Computed values

At the HSE06+D3(BJ)-ATM level, In2AlGaP3As [Cm] shows a theoretical band gap of 1.66 eV.

At the vdW-DF-C09 level, SnTiSr2O6 [Fm-3m] shows a theoretical band gap of 3.10 eV.